DFT results

Within r²SCAN+rVV10, ordered GaSb0.25P0.75(110) surface (space group No. 121) is found to have a surface formation energy of 0.9 J/m².
BaPt3Ga2 (space group P6/mmm) was studied in r2SCAN, where its shear modulus equals 57 GPa and its E equals 149 GPa.
YTa7O19 (space group No. 188) was studied in G0W0 from r²SCAN, before the exciton, where its calculated QP gap E_g (G₀W₀, no e–h interaction) equals 5.08 eV.
ScHf2N3 (space group P-3m1) was studied in r²SCAN, quasi-harmonic to first order, where its r²SCAN orientation-averaged coefficient of linear thermal expansion at 300 K equals 6.7 10⁻⁶/K, its average linear thermal expansion coefficient from 300 to 1000 K calculated with r2SCAN equals 7.9 10⁻⁶/K, its r2SCAN Grüneisen parameter γ at 300 K equals 1.76 and its (∂P/∂T)_V at 300 K (r2SCAN) equals 4.97 MPa/K.
PrSF (space group No. 129) was studied in a fit to the RPA's screening (on r²SCAN's bands), where its screening parameter equals 1.34 Å⁻¹.
Fluorine in an interstitial position in ordered Hf0.5Ti0.5O2 (space group No. 2) was studied in the study of a defect (r²SCAN, against HSE06's band edges), where its defect formation energy E_f (E_F at midgap, most favorable chemical potentials) equals 1.72 eV and its interstitial E_f at E_F = E_g/2 (elemental chemical potential) equals -1.07 eV.
Within r²SCAN+U, Ca8La8Mn7Fe8VO48 (space group P1) is found to have a largest local moment of 3.93 Bohr magnetons, a magnetization of 0.77 T and a min(E_non-FM) − E_FM of -5 meV per magnetic atom.
Within r²SCANh, CaMg8Hg3S12 (space group P1) is found to have a calculated band-gap energy of 3.0 eV.
Within r2SCAN, Ba2InRuO6 (space group No. 164) is found to have a min ω_opt(Γ) of -79 1/cm and a highest zone-centre vibrational wavenumber excluding the longitudinal-optical (LO) shift of 796 1/cm.
Tl2Ag2TiS4 (space group I-42m) was studied in HSE06 with spin-orbit coupling, where its E_g,dir − E_g (HSE06+SOC) equals 0.27 eV and its decrease in the HSE06 bandgap on including SOC equals 0.17 eV.
Mg3Nb2O8 (space group No. 15) was studied in the study of doping limits (r²SCAN, against HSE06's band edges), where its n-type dopability limit below the conduction-band minimum (CBM) equals 0.66 eV.
Sn(SCN)F(001) surface (space group No. 62) was studied in the study of adsorption in HSE06+D4 (starting from r²SCAN+rVV10's structures), where its adsorption energy E_ads of CO calculated using HSE06 with the D4 dispersion correction equals -0.14 eV.